Within harmonic transition-state theory on optB88-vdW//rev-vdW-DF2, the reaction Ta(N(CH3)2)4(NH)* → Ta(HN(CH3)2)(N(CH3)2)3N* on N-terminated ε-TaN(10-11) (remark: the same calculation in rev-vdW-DF2 missed its lab check on barriers) is found to have a log10 of the forward rate constant in s⁻¹ (200 °C) of 6.9, a log10 of the forward rate constant in s⁻¹ (300 °C) of 8.0, a log10 of the forward rate constant in s⁻¹ (400 °C) of 8.7 and a log10 of the backward rate constant in s⁻¹ (300 °C) of 6.4. Within PBE0-D3(BJ), the gas-phase reaction Ru(EtCp)2 + H2 → Ru(EtCp)H + EtCpH is found to have a magnitude of the transition state's imaginary frequency of 1404 cm-1, a H-H distance in the transition state (breaking bond) of 1.252 Å, a Ru-C distance in the transition state (breaking bond) of 2.976 Å, a C-H distance in the transition state (forming bond) of 1.298 Å and a Ru-H distance in the transition state (forming bond) of 1.678 Å. The band of the antisymmetric N-H stretch of weakly hydrogen-bonded NH2 bonded to Al (6 modes per cell) on AlN(10-10) surface with each top-layer Al capped by one NH2 and each top-layer N by one H (cell area 0.9 nm²) was studied in DFT-PBEsol (remark: not checked against measurements), where its infrared intensity (per cell, field normal to the surface) equals 4.2 km/mol. Within r2SCAN + Landauer transport, the (20-21)[1-210] symmetric tilt GB in hcp Ti (remark: this method missed its lab check; the boundary changed form in its last relaxation) is found to have a specific resistance of one spin channel alone (spin up) of 3.12 fΩ m² and a specific resistance of one spin channel alone (spin down) of 3.51 fΩ m². the first intermediate in the aqueous cleavage of the Si-N bond of Si(OSiH3)(NH2)2-NHSiH3 (a cluster model of silicon oxynitride) by water (3 further explicit waters, in pure water, associative path; at this point: adduct) was studied in ωB97M-V/SMD//B3LYP-D4, where its Si-N Wiberg bond order (bond to the leaving group) equals 0.76, its intrinsic atomic orbital charge on the central Si equals 1.76 e and its intrinsic atomic orbital charge on the leaving N equals -1.18 e. The reaction PhPO3H2 → C6H6O3P* + H* (by O-H scission; PhPO3H2 = phenylphosphonic acid) on bare W(110) slab (1.13 nm² surface unit cell, gas-phase pressure of 10 Pa) was studied in transition-state theory on r2SCAN+rVV10 (remark: this method missed its lab check on sticking probabilities), where its log10 of the net rate per site in s⁻¹, ignoring competing reactions (150 °C) equals 4.3, its log10 of the net rate per site in s⁻¹, ignoring competing reactions (250 °C) equals 4.3, its log10 of the net rate per site in s⁻¹, ignoring competing reactions (350 °C) equals 4.2 and its log10 of the net rate per site in s⁻¹, ignoring competing reactions (450 °C) equals 4.2. Within r2SCAN + defect scattering theory, off-center C_Co in CoSi (cobalt monosilicide) (P213) (remark: not checked against measurements; only the initial slope, as a whole at.% may add far less; may not be converged with the cell's size) is found to have a residual resistivity in the dilute limit of 1900 μΩ cm per at.%. the reaction Ni(Me-amd)2(g) + 3 SiH2I2(g) → NiSi(s) + 2 CH3NC(CH3)NCH2(g) + 2 SiHI3(g) + 3 H2(g) (Me-amd: N,N'-dimethylacetamidinate) was studied in CCSD(T) with measured sublimation enthalpies and rev-vdW-DF2's formation energy of the solid, where its reaction enthalpy at 298 K equals 0.55 eV.